Substitutional In on the Si site ($\mathrm{In_{Si}}$) in Sc$_{3}$Zn$_{4}$Si$_{2}$ (space group P31m, #157) (1/6 substitution) was studied in r²SCAN+SOC, where its mean density of states in a window of roughly ±0.4 eV centred on E$_{F}$ equals 0.313 states/eV per atom. The (11$\bar{2}$0) face of Ba$_{3}$Sr (space group P$\bar{6}$m2, #187) (film 6.4 angstroms in thickness) was studied in r²SCAN, where its mean density of states in a window of roughly ±0.2 eV centred on E$_{F}$ equals 1.713 states/eV per atom. Within HSE12, the (010) face of Mg$_{2}$HgS$_{3}$ (space group Fdd2, #43) (film 12.1 angstroms in thickness) is found to have a computed energy gap of 3.4 eV. MgCd$_{3}$Zn$_{2}$Te$_{2}$Se$_{4}$ (space group Cm, #8) was studied in HSE06, where its formation energy from the elements equals -0.8 eV per atom. Within r²SCAN+D3(BJ), the (100) face of calcium aluminum silicon nitride (space group P2$_{1}$, #4) (film 4.9 angstroms in thickness) is found to have an ionization energy of 3.4 eV. Within r²SCAN, neutral antisite Ir on the La sublattice ($\mathrm{Ir_{La}}$) in LaIrGe$_{2}$Si (space group I4mm, #107) (supercell size: 25 atoms) is found to have a mean density of states in a window of roughly ±0.4 eV centred on E$_{F}$ of 0.310 states/eV per atom. Within PBEsol, substitutional Cr on the Mn site ($\mathrm{Cr_{Mn}}$) in Heusler Co$_{2}$MnGa (1/8 substitution) is found to have a substitution energy of 0.5 eV. Within r²SCAN, substitutional Ir on the Ti site ($\mathrm{Ir_{Ti}}$) in 1T-titanium(IV) selenide (1/9 substitution) (remark: doubtful: it includes the strain energy of another functional's geometry) is found to have a substitution energy of 3.1 eV. BaSrNiF$_{6}$ (space group P3m1, #156) was studied in rev-vdW-DF2+SOC, where its magnetic moment per atom equals 0.2 Bohr magnetons per atom. An atomically thin sheet of CaSb$_{2}$F$_{12}$ (space group P$\bar{1}$, #2) (1L) was studied in LDA, where its electron affinity χ equals 6.3 eV. Within r²SCAN, Ca$_{2}$Cu$_{3}$InGa$_{4}$ (space group P$\bar{4}$m2, #115) is found to have a unit-cell parameter a of 4.201 angstrom and a length of lattice vector c of 10.57 angstrom. The (11$\bar{2}$0) face of Ba$_{3}$SrPt$_{3}$ (space group R$\bar{3}$, #148) (film 9.3 angstroms in thickness) was studied in r²SCAN, where its mean density of states in a window of roughly ±0.2 eV centred on E$_{F}$ equals 0.500 states/eV per atom. Within r²SCAN, the (100) face of In$_{4}$GaTe$_{5}$ (space group Immm, #71) (film 8.6 angstroms in thickness) is found to have a mean NN distance of 2.918 angstrom, a separation of the film's two opposite outermost atomic planes of 8.122 angstrom and a shortest interatomic distance of 2.820 angstrom. The (110) face of K$_{2}$MnHgCl$_{6}$ (space group P$\bar{1}$, #2) (film 10.8 angstroms in thickness) was studied in r²SCAN+rVV10 (remark: not the ground state), where its electron affinity χ equals 4.1 eV. Sb substituting for As in Ga3P2As (space group Pmn21) (1 in 4) was studied in HSE06, where its computed largest gap near E$_{F}$ equals 1.647 eV and its computed HOMO-LUMO gap equals 1.647 eV. The (110) surface of MgZr3Pt2PdAl2 (space group Amm2) (6.9 Å film) was studied in PBEsol, where its mean density of states in a window of roughly ±0.2 eV centred on E$_{F}$ equals 0.778 states/eV per atom. Substitutional S on the Te site ($\mathrm{S_{Te}}$) in kesterite Cu$_{2}$ZnGeTe$_{4}$ (1/16 substitution) was studied in r²SCAN, where its unit-cell parameter a equals 5.990 angstrom, its length of lattice vector c equals 11.86 angstrom, its average distance from the impurity site to the 4 nearest atoms equals 2.338 angstrom and its relative change in volume per atom equals -2.225 %. Within PBEsol, Ba$_{2}$Cu$_{2}$CoO$_{2}$Se$_{2}$ (space group I4/mmm, #139) is found to have a mean density of states in a window of roughly ±0.4 eV centred on E$_{F}$ of 0.485 states/eV per atom, a spin polarisation in the vicinity of the Fermi level of -53.23 % and a largest local magnetic moment (spin contribution) of 1.803 Bohr magnetons. Substitutional Cr on the Ge site ($\mathrm{Cr_{Ge}}$) in Ge$_{2}$As$_{2}$Te$_{5}$ (space group P$\bar{3}$m1, #164) (1/8 substitution) was studied in Hartree-Fock, where its total spin moment m$_{s}$ of the cell equals 4 Bohr magnetons and its largest local magnetic moment (spin contribution) equals 3.782 Bohr magnetons. Neutral antisite Mg on the Zn sublattice ($\mathrm{Mg_{Zn}}$) (site 3 of 3) in MgZn$_{5}$O$_{6}$ (space group C2/m, #12) (relative to the pure elements, supercell of 36 atoms) was studied in HSE06, where its ΔE$_{f}$ equals -2.8 eV. Within WC, Mg$_{3}$NiPd$_{2}$Ga$_{3}$ (space group P$\bar{6}$2m, #189) (remark: doubtful: it includes the strain energy of another functional's geometry) is found to have an energy relative to the composition-weighted average of MgPdGa and MgNiGa in their P$\bar{6}$2m forms of -23.40 meV per atom. Within r²SCAN, the (110) face of Ti$_{2}$WRu (space group P4/mmm, #123) (film 10.9 angstroms in thickness) is found to have a surface energy of 2.8 J/m². Within PBEsol, the (11$\bar{2}$0) face of CdGa$_{2}$HfO$_{6}$ (space group P$\bar{3}$m1, #164) (film 3.4 angstroms in thickness) is found to have an electron affinity χ of 4.2 eV. Within PBEsol+DMFT, trihydrogen hexacyanocobaltate (space group P$\bar{3}$1m, #162) is found to have a maximum long-time d-shell magnetic moment in the paramagnetic phase of 0.011 Bohr magnetons and a maximum instantaneous local moment of a d shell of 1.258 Bohr magnetons. Within PBEsol, In$_{5}$Al (space group Cmmm, #65) (remark: without LO-TO splitting) is found to have an ω$_{max}$(Γ) of 166 cm^-1. Within r²SCAN+rVV10, substitutional In on the Hg site ($\mathrm{In_{Hg}}$) (site 2 of 2) in MgHgZnS$_{3}$ (space group P3m1, #156) (1/8 substitution) (remark: doubtful) is found to have a total spin moment m$_{s}$ of the cell of 0.000 Bohr magnetons and a largest local magnetic moment (spin contribution) of 0.000 Bohr magnetons. Within BEEF-vdW, Hf$_{3}$Nb$_{3}$Si$_{2}$ (space group R$\bar{3}$, #148) (remark: doubtful: it includes the strain energy of another functional's geometry) is found to have a formation energy from the elements of -0.3 eV per atom. Within MACE-MPA-0 (machine-learned potential), the (010) face of Ca$_{6}$SeTe$_{5}$ (space group C2/m, #12) (film 13.2 angstroms in thickness) is found to have a surface energy of 0.6 J/m². The (100) face of YGe (space group Pnma, #62) (film 11.8 angstroms in thickness) was studied in r²SCAN, where its surface energy equals 1.6 J/m². Within r²SCAN, CsNa$_{2}$H$_{2}$F (space group Immm, #71) is found to have a formation energy from the elements of -1.1 eV per atom. Within HSE06, substitutional Ag on the Ru site ($\mathrm{Ag_{Ru}}$) in TbRuGa$_{3}$ (space group Pm$\bar{3}$m, #221) (1/6 substitution) (remark: doubtful: it includes the strain energy of another functional's geometry) is found to have a substitution energy of 1.4 eV. The (100) face of Mg$_{2}$LaPt$_{2}$ (space group I4/mmm, #139) (film 8.1 angstroms in thickness) was studied in PBEsol (remark: doubtful), where its mean density of states in a window of roughly ±0.2 eV centred on E$_{F}$ equals 0.457 states/eV per atom.